Computed values

[GGA-PBEsol] rhombohedral barium thallium niobium oxide (Ba2TlNbO6) [R-3]: energy relative to the I4/m structure = 0.26 meV/atom